Calculated properties

C8H18N2O9 (space group P2/c, no. 13) by r²SCAN+rVV10 -> nearest neighbours (H–O) 0.98 Å, nearest neighbours (H–N) 1.03 Å, nearest neighbours (C–H) 1.09 Å, nearest neighbours (C–O) 1.22 Å